Simulation summary

NaRb2NO4 (P2_1/m, monoclinic) by r²SCAN -> net magnetization 0.0 Bohr magnetons per atom
Y3SbAs2 (P-3m1), (01-12) surface by r2SCAN+rVV10 -> vacuum work function 4.0 eV
Sr2PdAu (Fm-3m), (211) surface by r²SCAN -> vacuum work function 2.4 eV
InPd4Sb3 (Imm2, orthorhombic), (100)-oriented surface by r2SCAN+rVV10 -> surface energy per unit area 1.2 J/m^2
InIrLa (Pnma, orthorhombic) by r²SCAN -> mass density 10.66 g/cm3, E_compound − E_competing phases -21 meV per atom, atomization energy per atom 5.26 eV/atom, density of states at the Fermi energy 0.59 per eV per atom
PbKOF (P4/nmm, tetragonal) by HSE06+D3 -> formation enthalpy -1.9 eV/atom
Li3Ca3Zn2P2 (R3m) by GGA-PBE -> net magnetization 0.0 Bohr magnetons per atom
tetragonal double perovskite barium yttrium tantalate, ion: Cu, by: interstitial, directions: 1 by r2SCAN (on a learned potential's structures, which DFT didn't relax again where its forces were small, with any size correction from that potential's own relaxations) -> Cu interstitial migration barrier 1.29 eV
TaTl2CsTe4 (I-42m, tetragonal) by r2SCAN+rVV10 -> net magnetization 0.0 Bohr magnetons per atom
IrLiSe2 (P6_3/mmc, hexagonal) by r²SCAN -> mass density 7.69 g/cm3, E_compound − E_competing phases 75 meV per atom, atomization energy per atom 4.13 eV/atom
CuNaH2 (I-42d, tetragonal) by HSE -> theoretical smallest valence-to-conduction band separation at the same k-point 3.90 eV
VTi2B2C2 (R3m, rhombohedral) by r²SCAN -> formation enthalpy -0.9 eV/atom
RhTeCl (P-3m1, trigonal) by r2SCAN+rVV10 -> net magnetization 0.0 Bohr magnetons per atom
gallium-doped 4H-SiC with a doping concentration of 10^18.3 cm⁻³, grown at 1800 °C and anion share 1 by HSE06 with PBEsol spin-orbit shift and charged-cell correction -> acceptor ionisation energy 0.312 eV
Ga4Mo2Hf (I4/mmm, tetragonal) by r²SCAN -> theoretical Eg 0.0 eV
Er2Se2S (Immm, orthorhombic), H at an interstitial site by r2SCAN+rVV10, against HSE06's band edges (remark: 4f levels left out) -> distance of the deepest charge transition level from the closer band edge 0.16 eV, donor transition level below the conduction band minimum 0.16 eV, Hi acceptor level above the VBM 1.53 eV
melilite-type MgCa2Ge2O7 by r²SCAN -> volume per atom 14 Å³ per atom
MoTaS4 (Pmma, orthorhombic) by r²SCAN -> volume per atom 20 Å³ per atom
SnPbF8 (Cmmm, orthorhombic) by HSE -> theoretical Eg 4.2 eV
YbScAu2 (Fm-3m), (110) surface by r2SCAN+rVV10 -> surface energy per unit area 1.2 J/m^2
lutetium orthoniobate (Cmm2, orthorhombic) by r2SCAN+rVV10 -> theoretical Eg 3.6 eV
AlGaS3 (P-3m1, trigonal) by HSE -> theoretical Eg 2.4 eV
AcPdAs (P63/mmc), (10-12) surface by r²SCAN -> surface energy per unit area 0.9 J/m^2
Ir3ErB2 (P6/mmm, hexagonal), H at an interstitial site by r²SCAN (remark: 4f moments left out) -> H binding energy (one added atom) -0.59 eV, ΔV on adding one H atom 3.2 Å3, change in total cell magnetisation on addition of one hydrogen atom 0.00 Bohr magnetons